crystal & symmetry & lab value & theory & formation energy [eV/atom] \\
\hline
wurtzite cobalt(II) oxide & P6$_{3}$mc & CoO (cubic, Fm-3m): formation enthalpy -239.3 kJ/mol, or -1.24 eV/atom (298 K) & r2SCAN+U+rVV10 & -1.19 \\
Gd3MoO7 & P212121 & - & r2SCAN+U & -3.31 \\
BaSn2Br6 & P-31m & - & r2SCAN & -1.35 \\
tetragonal lithium gadolinium molybdate & I$\bar{4}$ & - & r2SCAN+U & -2.49 \\
orthorhombic vanadium ruthenium boride (V$_{2}$RuB$_{2}$) & Cmmm & - & r2SCAN & -0.72 \\
tetragonal Mn-Fe compound Mn$_{2}$Fe & I4/mmm & - & r2SCAN & 0.05 \\
tetragonal Mg-Ni compound Mg$_{3}$Ni & P4$_{2}$/mnm & - & revTPSS & -0.02 \\
orthorhombic cerium osmium silicide (Ce$_{3}$OsSi) & Fmmm & - & r2SCAN & -0.42 \\
scheelite-type BaMoO4 & I41/a & formation enthalpy -373.8 kcal/mol, or -2.702 eV/atom (298 K) & r2SCAN & -2.77 \\
triclinic Sr$_{2}$P$_{4}$O$_{12}$·6H$_{2}$O & P$\bar{1}$ & Sr(H2PO4)2(H2O) (phase not stated): formation enthalpy -819.4 kcal/mol, or -1.974 eV/atom (298 K) & r2SCAN+rVV10 & -1.93 \\
tetragonal Ga2 S1 Si1 & I$\bar{4}$2d & - & r2SCAN+rVV10 & -0.33 \\
FeAl6Sn2 & P-62m & - & r2SCAN & 0.03 \\
orthorhombic W-Os-Be compound WOsBe & Ima2 & - & r2SCAN & -0.24 \\
tetragonal actinium vanadium oxide (AcVO$_{4}$) & I4$_{1}$/amd & - & r2SCAN+U & -3.22 \\
LuIn & P4/mmm & - & r2SCAN & -0.50 \\
orthorhombic holmium palladium oxide (Ho$_{2}$PdO$_{4}$) & Cmce & - & r2SCAN+rVV10 & -3.02 \\